{"formula": "H-covered Si(001)-2×1, strained by +3.0% in its plane", "case": "neutral P atom on Si's site, 2.51 nm² cell", "xc": "rev-vdW-DF2//r2SCAN+rVV10", "remark": "r2SCAN+rVV10 missed its lab check", "segregation energy from the ninth atomic layer to the sixth atomic layer (negative if favourable) [eV]": -0.02, "segregation energy from the ninth atomic layer to the top atomic layer, with that site's H gone to the gas as ½ H2 (negative if favourable) [eV]": -0.49}
{"formula": "Cl-covered Ge(001)-2×1", "case": "neutral Si atom on Ge's site, 1.28 nm² cell", "xc": "HSE06-D3(BJ)//r2SCAN+rVV10", "remark": "r2SCAN+rVV10 missed its lab check", "segregation energy from the ninth atomic layer to the sixth atomic layer (negative if favourable) [eV]": 0.00}
{"formula": "Ge(001)-(2×1):Cl", "case": "neutral P atom on Ge's site, 1.28 nm² surface cell", "xc": "HSE06-D3(BJ)//r2SCAN+rVV10", "remark": "r2SCAN+rVV10 missed its lab check; its electronic state is in doubt", "segregation energy from the ninth atomic layer to the sixth atomic layer (negative if favourable) [eV]": -0.03, "segregation energy from the ninth atomic layer to the top atomic layer, with that site's Cl gone to the gas as ½ Cl2 (negative if favourable) [eV]": 0.55}
{"formula": "clean strained Si(001)-(2×1), ε_∥ = −1.5%", "case": "neutral Sn atom on Si's site, 2.29 nm² surface cell", "xc": "RPBE//r2SCAN+rVV10", "remark": "r2SCAN+rVV10 missed its lab check", "segregation energy from the ninth atomic layer to the sixth atomic layer (negative if favourable) [eV]": -0.02}
{"formula": "clean Si(001)-(2×1) surface", "case": "neutral Bi atom on Si's site, 2.36 nm² surface cell", "xc": "HSE06-D3(BJ)//r2SCAN+rVV10", "remark": "r2SCAN+rVV10 missed its lab check; its electronic state is in doubt", "segregation energy from the ninth atomic layer to the sixth atomic layer (negative if favourable) [eV]": -0.15}
{"formula": "H-covered Si(001)-2×1, strained by +3.0% in its plane", "case": "neutral Ga atom on Si's site, 2.51 nm² cell", "xc": "rev-vdW-DF2//r2SCAN+rVV10", "remark": "r2SCAN+rVV10 missed its lab check", "segregation energy from the ninth atomic layer to the sixth atomic layer (negative if favourable) [eV]": 0.00, "segregation energy from the ninth atomic layer to the top atomic layer, with that site's H gone to the gas as ½ H2 (negative if favourable) [eV]": -0.18}
{"formula": "clean Ge(001)-2×1, strained by −3.0% in its plane", "case": "neutral B atom on Ge's site, 1.20 nm² cell", "xc": "HSE06-D3(BJ)//r2SCAN+rVV10", "remark": "r2SCAN+rVV10 missed its lab check", "segregation energy from the ninth atomic layer to the sixth atomic layer (negative if favourable) [eV]": -0.02}